Simulation summary

AuMg (B2) at Mg richness 0.3 by PBE surface energies in the Wulff construction => percentage of dominant facets 89.6 %
L1_2-Ti3Sn (Sn richness = 1) by our DFT code (PBE, five facets) => percentage of dominant facets 63.7 %, averaged work function 4.18 eV, average surface stress f 0.750 N/m
L1_2-Rh3Ta (Ta richness = 0.18) by PBE surface energies in the Wulff construction => percentage of dominant facets 33.0 %
PdMg (B2) (Mg richness: 0) by VASP (PBEsol) => percentage of dominant facets 92.0 %
CuAl2 (C1) at Al richness 0.75 by VASP (PBEsol) => percentage of dominant facets 59.3 %, averaged work function 4.34 eV, average surface stress f -0.348 N/m
TiRe (B2) (Re richness: 0) by PBE surface energies in the Wulff construction => percentage of dominant facets 94.4 %
AuZn (B2) (Zn richness: 0.8) by PBE surface energies in the Wulff construction => percentage of dominant facets 70.6 %